{"formula": "Zr12BC6N5", "sg": "P-3m1", "xc": "GGA-PBEsol", "theoretical density [g cm⁻³]": 6.92, "energy relative to competing phases [meV atom⁻¹]": 49, "density of states at the Fermi level [per eV per atom]": 0.20}
{"formula": "Cs4Li4Cu2Ga2Se5S3", "sg": "#5", "xc": "HSEsol", "heat of formation [eV atom⁻¹]": -1.18}
{"formula": "LiCu3", "sg": "#194", "xc": "r2SCAN meta-GGA", "theoretical density [g cm⁻³]": 7.10, "energy relative to competing phases [meV atom⁻¹]": 29, "atomisation energy per atom [eV atom⁻¹]": 3.32, "density of states at the Fermi level [per eV per atom]": 0.23}
{"formula": "CrSnAsO6", "sg": "#102", "xc": "r²SCAN+U", "heat of formation [eV atom⁻¹]": -1.85}